Computed values

## Cu4Ge2SeSTe4 in Cm
MS-B86bl results
electronic density of states near the Fermi level (within about 0.4 eV): 0.291 states/eV per atom

## CrPt4 in P-1, biaxial ε∥ = -2.4%, (100) plane
r²SCAN results
electronic density of states near the Fermi level (within about 0.4 eV): 1.087 states/eV per atom
highest spin magnetic moment among all atomic sites: 3.014 μ_B

## AlCo6Mg5 in Immm
mBEEF results
electronic density of states near the Fermi level (within about 0.4 eV): 0.695 states/eV per atom
spin polarization near the Fermi level: -48.71 %
highest spin magnetic moment among all atomic sites: 1.644 μ_B

## Ge4NdRh6 in P-6m2, at 4 GPa
r²SCAN results
electronic density of states near the Fermi level (within about 0.4 eV): 0.386 states/eV per atom

## C4HfNZr7 in R3m
GGA-PBEsol results
electronic density of states near the Fermi level (within about 0.4 eV): 0.386 states/eV per atom
Voigt–Reuss–Hill shear modulus: 103.8 GPa
isotropic Young's modulus in the Voigt–Reuss–Hill (VRH) scheme: 257.9 GPa
elastic modulus C11: 341.7 GPa
elastic modulus C12: 93.37 GPa
elastic modulus C13: 86.37 GPa

## MnO8V3Zn2 in R-3m
r²SCAN results
electronic density of states near the Fermi level (within about 0.4 eV): 0.434 states/eV per atom
spin polarization near the Fermi level: 99.65 %
highest spin magnetic moment among all atomic sites: 3.836 μ_B

## Ti2Co3Ge in P63/mmc
GGA-PBEsol results
electronic density of states near the Fermi level (within about 0.4 eV): 1.157 states/eV per atom
Voigt–Reuss–Hill shear modulus: 79.00 GPa
isotropic Young's modulus in the Voigt–Reuss–Hill (VRH) scheme: 210.9 GPa
elastic modulus C11: 376.2 GPa
elastic modulus C12: 114.3 GPa
elastic modulus C13: 139.0 GPa

## AlGaGe2Mn2 in Imma, in the ferromagnetic phase
MVS results
electronic density of states near the Fermi level (within about 0.4 eV): 0.424 states/eV per atom
spin polarization near the Fermi level: -12.63 %
highest spin magnetic moment among all atomic sites: 2.979 μ_B

## Sc2Rh4SnGe in P4/nmm
HSE results
remark: doubtful
electronic density of states near the Fermi level (within about 0.4 eV): 0.209 states/eV per atom

## Ge3Mg6Si in Cm
r²SCAN results
electronic density of states near the Fermi level (within about 0.4 eV): 0.274 states/eV per atom
ΔE relative to the Amm2 configuration: 0.188 meV atom⁻¹

## Ba4CoCuSi6 in Fmm2
AM05 results
electronic density of states near the Fermi level (within about 0.4 eV): 0.595 states/eV per atom
spin polarization near the Fermi level: -3.09 %
highest spin magnetic moment among all atomic sites: 0.246 μ_B

## Al3NiPt2 in P-4m2
r²SCAN results
electronic density of states near the Fermi level (within about 0.4 eV): 0.477 states/eV per atom

## Au4La3Sn4Y in C2/m
r²SCAN results
electronic density of states near the Fermi level (within about 0.4 eV): 0.414 states/eV per atom

## Ag8In3Sn in R3m, +1% axial strain in the [0001] direction
GGA-PBEsol results
electronic density of states near the Fermi level (within about 0.4 eV): 0.341 states/eV per atom
E_strained − E_unstrained: 0.402 meV atom⁻¹
uniaxial stress (tension positive): 0.774 GPa

## W3MoCu2Al10 in P4/mmm, -0.5% biaxial strain in the (001) plane
r²SCAN results
remark: doubtful: the average over energy may be far from the value at the Fermi level itself, and can even change the other way
electronic density of states near the Fermi level (within about 0.4 eV): 0.124 states/eV per atom

## CuO8V3 in C2/m
r2SCAN+D3(BJ) results
electronic density of states near the Fermi level (within about 0.4 eV): 0.228 states/eV per atom
spin polarization near the Fermi level: 15.95 %
highest spin magnetic moment among all atomic sites: 0.797 μ_B